crystal & theory & remark & result \\
\hline
trigonal BaMg2P2 (0001)/monoclinic NdNbO4 (010) & r2SCAN+rVV10 & - & work of separation 0.82 J/m²; shortest distance across 1.99 Å; interface dipole 0.46 eV \\
a-SiO2/largely crystalline HfO2 with a layer of (Y,Ti)O_x, Y:Ti = 75:25 & r2SCAN with HSE06's opening & a learned potential made the glass & calculated slab gap 4.658 eV \\
Nb3Ga contact on Si (110) & r2SCAN meta-GGA & - & interface energy 0.15 J/m² \\
PbO (001) (litharge structure) covered by Cd (0001) & r2SCAN+rVV10 & this method failed a lab check: a work of adhesion's change between two substrates & work of separation 0.33 J/m²; work of adhesion (at most twice the metal's surface energy) 0.33 J/m²; contact angle 106 degrees \\
Nb3Ga contact on 3C-SiC (110) & r2SCAN meta-GGA & - & interface energy 1.52 J/m² \\
orthorhombic Nb2B3 (010)/monoclinic BiScO3 (010) interface & r2SCAN+rVV10 with HSE06 band edges & this method failed a lab check: a barrier's change between two metals on one substrate & electron barrier 0.89 eV; hole barrier 2.69 eV \\
Pa-3 CoS2(100) on R-3m Bi(0001) & r2SCAN+rVV10 & - & work of separation 0.46 J/m²; shortest distance across 3.04 Å; contact potential 0.55 eV \\
film of tetragonal InGaAs2 (112) [zincblende (110)] on tetragonal AgInSe2 (110), lattice match 2 & r2SCAN+rVV10 with dielectric-dependent hybrid r2SCAN band edges & not checked against measurements & valence offset (film less substrate) 0.60 eV; conduction offset (film less substrate) 0.15 eV \\
largely disordered CdPt/a-HfO2 interface, interfacial oxygen 4.5 nm⁻² & r2SCAN meta-GGA & a learned potential made the glass & work function of the parted electrode 5.182 eV \\
film of cubic InAs (110) on tetragonal AgGaSe2 (101) & r2SCAN+rVV10 with HSE06 band edges & - & valence offset (film less substrate) 0.48 eV; conduction offset (film less substrate) -0.62 eV \\
rhombohedral NaScO2 (10-14)/monoclinic Y2SiO5 (10-1) & r2SCAN+rVV10 & - & work of separation 0.98 J/m²; shortest distance across 2.18 Å; interface dipole -1.40 eV \\
TiZn3 contact on GaN (000-1) & r2SCAN with HSE06 band edges & this method failed its lab check & electron barrier 1.22 eV; hole barrier 1.93 eV \\